formula; space group; method; remark; result
AgLaSn; P-6m2; r²SCAN; -; average volume per atom 26.8 Å³/atom
Mg4InGa5; P4/mmm; r²SCAN; -; "interband ε2 at 3 eV 6.9; interband ε2 at 5 eV 1.8"
Nb3Mo3Si2; R32; r²SCAN; -; "second-order elastic constant C11 389 GPa; second-order elastic constant C12 142 GPa; second-order elastic constant C13 151 GPa; second-order elastic constant C33 374 GPa; second-order elastic constant C44 133 GPa; second-order elastic constant C14 15.7 GPa"
GePd2Tb; Pnma; r²SCAN; 4f levels left out; calculated band gap 0.00 eV
Sc2Se4Sr; Pnma; r²SCAN+rVV10; -; "slope of Eg versus pressure -40.0 meV/GPa; calculated hydrostatic deformation potential of the gap (dE_g/dlnV) 2.61 eV; calculated change in the smallest direct energy gap per unit volumetric strain 2.61 eV; bulk modulus 65.2 GPa"
C4H12O3Si; P21/c; r²SCAN+rVV10; -; "dNN(H–O) 0.98 Å; dNN(H–C) 1.09 Å; dNN(Si–C) 1.86 Å"
Au2Ca2In3Mg; Cm; r²SCAN; -; "L* 81; redness (a*) -1; CIELAB yellow-blue coordinate b* -2; colour coordinate C* (CIELAB) 3"
CaGa3GdO7; Cmm2; r²SCAN; -; "E_hull 44 meV per atom; cohesive energy 5.51 eV per atom; density ρ 5.36 g/cm³"
FeIr2Ta; P4/mmm; r²SCAN; -; average volume per atom 14.4 Å³/atom
DyMn4Al8; I4/mmm; r²SCAN; -; "number of 5d electrons per dysprosium atom in filled states 2.4; normalized first moment of the occupied Dy 5d projected density of states about EF -2.51 eV; number of 3d electrons per manganese atom in filled states 5.9; normalized first moment of the occupied Mn 3d projected density of states about EF -2.39 eV; number of 3p electrons per aluminum atom in filled states 2.3; normalized first moment of the occupied Al 3p projected density of states about EF -3.64 eV"
Cl6GaLiRb2; P-3m1; r²SCAN+rVV10; -; "number of 4p electrons per rubidium atom in filled states 6.0; band center ε_4p − E_VBM of occupied Rb states -8.64 eV; number of 4s electrons per gallium atom in filled states 0.9; band center ε_4s − E_VBM of occupied Ga states -6.97 eV; number of 4p electrons per gallium atom in filled states 1.6; number of 3p electrons per chlorine atom in filled states 5.6"
Ag3Mn4O12Zr; Im-3; r²SCAN+U; -; density of states at the Fermi level 0.18 per eV per atom